DFT results

Q: What does r2SCAN+D4 give for the HfNF(001) surface (Pmmn)?
A: The surface energy γ is 0.22 J m⁻².

Task: estimate the r2SCAN result for Lu3Ga5O12 (Ia-3d).
Answer: volume per atom 11.3 Å³/atom

Q: What does r2SCAN give for berlinite-type gallium phosphate?
A: The crystal density is 3.55 g/cc, the E_compound − E_competing phases is -60 meV per atom and the atomisation energy per atom is 5.24 eV per atom.
In experiments on it, the density is 3.567 g/cm³ (trigonal).

Task: estimate the r2SCAN result for Nb2TcRhAs2 (Pmc21).
Answer: crystal density 9.58 g/cc, E_compound − E_competing phases 51 meV per atom, atomisation energy per atom 5.61 eV per atom and Fermi-level density of states 0.29 per eV per atom

Q: What does r2SCAN+rVV10 give for Ba2Be3O5 (P321)?
A: The crystal density is 4.67 g/cc and the atomisation energy per atom is 5.99 eV per atom.

Task: estimate the HSE (33% exact exchange) defect energies in mass action result for GaAs grown at 1000 °C (anion share 0.82) with Cd at a doping level of 10^20.7 cm⁻³.
Answer: log₁₀(p/cm⁻³) 20.46 and chemical potential excess over saturation 0.449 eV

Q: What does r2SCAN+rVV10 give for BaAlSiH (P3m1)?
A: The crystal density is 3.83 g/cc, the E_compound − E_competing phases is -77 meV per atom and the atomisation energy per atom is 3.84 eV per atom.

Task: estimate the r2SCAN+rVV10 result for Li2PbF6 (lithium hexafluoroplumbate) (P-31m).
Answer: effective mass of electrons 0.92 m_0

Task: estimate the r2SCAN result for the (100) surface of Pt2AuGa (P2/m).
Answer: work function 5.21 eV

Task: estimate the GW (G0W0@r2SCAN) result for Y2Ta2O7Cl2 (C2/m).
Answer: computed band gap 5.22 eV

Task: estimate the r2SCAN result for LuPt2Si2 (P4/nmm).
Answer: crystal density 12.33 g/cc, E_compound − E_competing phases -16 meV per atom, atomisation energy per atom 6.09 eV per atom and Fermi-level density of states 0.45 per eV per atom

Task: estimate the HSE06 result for ordered As2Te0.5Se2.5 (P21).
Answer: computed band gap 1.85 eV
As measured, As2Te0.5Se2.5 (alloy, amorphous) has an optical gap of 1.13 eV (298 K, photon energy where absorption coefficient is about 8 cm-1, optical transmission).

Task: estimate the VASP (PBEsol with hybrid band edges) result for WSe2, doped with 10^17.1 cm⁻³ Ta, grown at 600 °C with anion share 0.3 and 10^−3.5 bar of hydrogen, annealed at 425 °C (remark: an upper limit).
Answer: log10 of the compensating charge concentration in cm⁻³ 12

Q: What does PBE give for the (210) surface of Sc3Ir (Pm-3m) (remark: perhaps lowered by a distortion)?
A: The surface energy γ is 0.82 J m⁻².

Task: estimate the VASP (LDA) result for the Ga recoil in GaP under −1% strain.
Answer: E_d 9.86 eV, Frenkel pair formation energy 5.55 eV, recombination barrier 0.426 eV and pair relaxation volume ΔV_rel -4.06 Å^3

Q: What does r2SCAN give for AcCuSi (I41md)?
A: The volume per atom is 23.2 Å³/atom.